Calculated properties

ordered Cd0.5Zn0.5S (space group No. 160), (11-20) face, 9.9 Å slab by HSE06@PBE → computed minimum direct band gap 2.874 eV
Hf2Ti3NbN6 (space group No. 12) by DFT-LDA → electronic density of states near the Fermi level (within about 0.4 eV) 0.416 states/eV per atom
tungsten sulfide selenide (space group No. 187) by PBE+D3(BJ) → length of lattice vector a 3.215 Å, lattice constant c 24.94 Å
B11 TiAg, (100) face, 5.8 Å slab by EAM (force field) → surface energy γ 1.3 J/m²